{"compound": "reaction IrO(EtCp)* → IrO* + (EtCp)* on Ir(111)", "method": "harmonic transition-state theory on optB88-vdW//rev-vdW-DF2", "remark": "the same calculation in rev-vdW-DF2 missed its lab check on barriers; a much lower path may exist; DFT didn't follow the whole path", "log10 k_f(200 °C) in s⁻¹": 1.3, "log10 k_f(300 °C) in s⁻¹": 3.3, "log10 k_f(400 °C) in s⁻¹": 4.7, "log10 of the reverse rate coefficient in s⁻¹ per surface site at 300 °C, for unit coverages of the reacting species": -2.0}
{"compound": "AlH3Br* dissociation to AlH2Br* + H* on the (110) face of the γ phase of TiAl, Al-terminated", "method": "harmonic transition-state theory on r2SCAN+rVV10//rev-vdW-DF2", "remark": "the same calculation in rev-vdW-DF2 missed its lab check on barriers; a bond is so stretched that an adsorbate may be little more than its pieces; the slab's lower magnetic state isn't used", "log10 k_f(200 °C) in s⁻¹": 12.2, "log10 k_f(300 °C) in s⁻¹": 12.4, "log10 k_f(400 °C) in s⁻¹": 12.5, "log10 of the reverse rate coefficient in s⁻¹ per surface site at 300 °C, for unit coverages of the reacting species": 9.8}
{"compound": "the reaction Ru(acac)2(CO)2* → Ru(acac)(CO)2* + acac* on Ru(0001)", "system": "acac: acetylacetonate", "method": "harmonic transition-state theory on RPBE//rev-vdW-DF2", "remark": "DFT didn't follow the whole path; the reactant is unbound in this method, so this means little", "log10 k_f(200 °C) in s⁻¹": 4.8, "log10 k_f(300 °C) in s⁻¹": 6.3, "log10 k_f(400 °C) in s⁻¹": 7.4}
{"compound": "reaction N2* → 2 N* on Al-terminated RuAl(100)", "method": "harmonic transition-state theory on r2SCAN+rVV10//rev-vdW-DF2", "remark": "the same calculation in rev-vdW-DF2 missed its lab check on barriers", "log10 k_f(200 °C) in s⁻¹": 2.0, "log10 k_f(300 °C) in s⁻¹": 4.0, "log10 k_f(400 °C) in s⁻¹": 5.4, "log10 of the reverse rate coefficient in s⁻¹ per surface site at 300 °C, for unit coverages of the reacting species": -0.2, "reactive sticking coefficient at 300 °C (log10)": -7.1}
{"compound": "elementary step Al(C2H5)3Cl* + * → Al(C2H5)3* + Cl* on Al3Ti(110) with Al termination", "method": "harmonic transition-state theory on rev-vdW-DF2", "remark": "this method missed its lab check on barriers; only an estimate, as no saddle converged; a reactant or product has no intact minimum; further bonds break past the saddle", "log10 k_f(200 °C) in s⁻¹": 8.7, "log10 k_f(300 °C) in s⁻¹": 9.5, "log10 k_f(400 °C) in s⁻¹": 10.1}
{"compound": "cyclo[C(CHCH2)CHCH(O)CHCHCH](ads) + O(ads) → cyclo[C(CCH2)CHCH(O)CHCHCH](ads) + OH(ads) on Mo(111)", "method": "harmonic transition-state theory on optB88-vdW//rev-vdW-DF2", "remark": "the same calculation in rev-vdW-DF2 missed its lab check on barriers", "log10 of the forward rate constant in s⁻¹ at 200 °C, per site at unit coverages": 2.3, "log10 of the forward rate constant in s⁻¹ at 300 °C, per site at unit coverages": 4.1, "log10 of the forward rate constant in s⁻¹ at 400 °C, per site at unit coverages": 5.4, "log10 of the reverse rate coefficient in s⁻¹ per surface site at 300 °C, for unit coverages of the reacting species": 10.2}
{"compound": "decomposition of adsorbed SiFCH3 to adsorbed CH3 and adsorbed SiF on Ni/Si-terminated NiSi(111)", "method": "harmonic transition-state theory on r2SCAN+rVV10//rev-vdW-DF2", "remark": "the same calculation in rev-vdW-DF2 missed its lab check on barriers", "log10 k_f(200 °C) in s⁻¹": 3.6, "log10 k_f(300 °C) in s⁻¹": 5.1, "log10 k_f(400 °C) in s⁻¹": 6.1, "log10 of the reverse rate coefficient in s⁻¹ per surface site at 300 °C, for unit coverages of the reacting species": -2.9}
{"compound": "the reaction CH2NH2* → CHNH2* + H* on Ni-terminated δ-Ni2Si(100) (axes b < a < c)", "method": "harmonic transition-state theory on rev-vdW-DF2", "remark": "this method missed its lab check on barriers", "log10 k_f(200 °C) in s⁻¹": 6.1, "log10 k_f(300 °C) in s⁻¹": 7.3, "log10 k_f(400 °C) in s⁻¹": 8.2, "log10 of the reverse rate coefficient in s⁻¹ per surface site at 300 °C, for unit coverages of the reacting species": 9.4}
{"compound": "C2H5_ads → CH3CH_ads + H_ads step on the Ru/Si-terminated surface of CsCl-type RuSi(110)", "method": "harmonic transition-state theory on rev-vdW-DF2", "remark": "this method missed its lab check on barriers", "log10 k_f(200 °C) in s⁻¹": 6.5, "log10 k_f(300 °C) in s⁻¹": 7.5, "log10 k_f(400 °C) in s⁻¹": 8.2, "log10 of the reverse rate coefficient in s⁻¹ per surface site at 300 °C, for unit coverages of the reacting species": 9.8}
{"compound": "decomposition of adsorbed CHCHCHCH to adsorbed CHCHCH and adsorbed CH on N/Ti-terminated TiN(100)", "method": "harmonic transition-state theory on optB88-vdW//rev-vdW-DF2", "remark": "the same calculation in rev-vdW-DF2 missed its lab check on barriers", "log10 k_f(200 °C) in s⁻¹": -9.0, "log10 k_f(300 °C) in s⁻¹": -5.4, "log10 k_f(400 °C) in s⁻¹": -2.9, "log10 of the reverse rate coefficient in s⁻¹ per surface site at 300 °C, for unit coverages of the reacting species": 6.9}
{"compound": "the reaction OH* → H* + O* on Si-terminated MnP-type RhSi(011) (axes b < a < c)", "method": "harmonic transition-state theory on rev-vdW-DF2", "remark": "this method missed its lab check on barriers", "log10 k_f(200 °C) in s⁻¹": -1.9, "log10 k_f(300 °C) in s⁻¹": 0.6, "log10 k_f(400 °C) in s⁻¹": 2.4, "log10 of the reverse rate coefficient in s⁻¹ per surface site at 300 °C, for unit coverages of the reacting species": 9.7}
{"compound": "the reaction CHC* → CH* + C* on Si-terminated C54-TiSi2(111)", "method": "harmonic transition-state theory on r2SCAN+rVV10//rev-vdW-DF2", "remark": "the same calculation in rev-vdW-DF2 missed its lab check on barriers; the surface itself rearranges", "log10 k_f(200 °C) in s⁻¹": 4.4, "log10 k_f(300 °C) in s⁻¹": 6.0, "log10 k_f(400 °C) in s⁻¹": 7.1, "log10 of the reverse rate coefficient in s⁻¹ per surface site at 300 °C, for unit coverages of the reacting species": 2.7}
{"compound": "SiCl3(a) → SiCl2(a) + Cl(a) on the Si-terminated (112) face of the tetragonal polymorph of MoSi2", "method": "harmonic transition-state theory on r2SCAN+rVV10//rev-vdW-DF2", "remark": "the same calculation in rev-vdW-DF2 missed its lab check on barriers", "log10 k_f(200 °C) in s⁻¹": 9.3, "log10 k_f(300 °C) in s⁻¹": 9.8, "log10 k_f(400 °C) in s⁻¹": 10.2, "log10 of the reverse rate coefficient in s⁻¹ per surface site at 300 °C, for unit coverages of the reacting species": 6.7}
{"compound": "the reaction Hf(HI)N* → HfN* + HI* on Hf/N-terminated HfN(100)", "method": "harmonic transition-state theory on r2SCAN+rVV10//rev-vdW-DF2", "remark": "the same calculation in rev-vdW-DF2 missed its lab check on barriers; the program warned about an electronic state; freeing the products takes more than this barrier; the saddle is mainly another motion than the bond's breaking; a reactant or product has no intact minimum", "log10 k_f(200 °C) in s⁻¹": 8.4, "log10 k_f(300 °C) in s⁻¹": 9.0, "log10 k_f(400 °C) in s⁻¹": 9.5}
{"compound": "reaction Rh(Me-amd)(CO)2* → Rh(CO)2* + Me-amd* on Rh(111)", "system": "Me-amd: N,N'-dimethylacetamidinate", "method": "harmonic transition-state theory on r2SCAN+rVV10//rev-vdW-DF2", "remark": "the same calculation in rev-vdW-DF2 missed its lab check on barriers; the slab's lower magnetic state isn't used", "log10 k_f(200 °C) in s⁻¹": 9.4, "log10 k_f(300 °C) in s⁻¹": 9.9, "log10 k_f(400 °C) in s⁻¹": 10.3, "log10 of the reverse rate coefficient in s⁻¹ per surface site at 300 °C, for unit coverages of the reacting species": 8.7, "reactive sticking coefficient at 300 °C (log10)": 0.0}
{"compound": "the reaction Al(CH2CHCH2)(CH3)* → Al(CH3)* + CH2CHCH2* on Al/Ir-terminated IrAl(110)", "method": "harmonic transition-state theory on rev-vdW-DF2", "remark": "this method missed its lab check on barriers", "log10 k_f(200 °C) in s⁻¹": 10.3, "log10 k_f(300 °C) in s⁻¹": 10.7, "log10 k_f(400 °C) in s⁻¹": 11.0, "log10 of the reverse rate coefficient in s⁻¹ per surface site at 300 °C, for unit coverages of the reacting species": 5.2}